{"compound": "hexagonal platinum silicide (Pt2Si3)", "space_group": "P63/mmc, hexagonal", "method": "PBEsol", "atomic volume [Å³/atom]": 15.8}
{"compound": "tetragonal intermetallic Sc3Ta3Cd2", "space_group": "P-4m2, tetragonal", "method": "PBE", "cell parameter a [Å]": 4.362, "unit-cell parameter c [Å]": 8.495}